We ran PBEsol on ZnRe (P-6m2) and found that its ω_log is 15.5 meV, its clean-limit London penetration depth is 56 nm, its coherence length ξ of the defect-free superconductor is 96 nm, its Fermi-surface variation of the superconducting energy gap Δ is 75 % and its twice the first moment of the Eliashberg function α²F(ω) is 190 meV². We ran PBEsol on PbInHg (P3m1) and found that its ω_log is 3.2 meV, its clean-limit London penetration depth is 38 nm, its coherence length ξ of the defect-free superconductor is 144 nm, its Fermi-surface variation of the superconducting energy gap Δ is 25 % and its twice the first moment of the Eliashberg function α²F(ω) is 39 meV². When MoSc2C2N (P63/mmc) is calculated with PBEsol, the ω_log is 22.1 meV, the clean-limit London penetration depth is 90 nm, the coherence length ξ of the defect-free superconductor is 4 nm, the Fermi-surface variation of the superconducting energy gap Δ is 40 % and the twice the first moment of the Eliashberg function α²F(ω) is 2172 meV². When Pb2InLi2 (I4/mmm) is calculated with PBEsol, the ω_log is 5.7 meV, the clean-limit London penetration depth is 43 nm, the coherence length ξ of the defect-free superconductor is 273 nm, the Fermi-surface variation of the superconducting energy gap Δ is 40 % and the twice the first moment of the Eliashberg function α²F(ω) is 93 meV².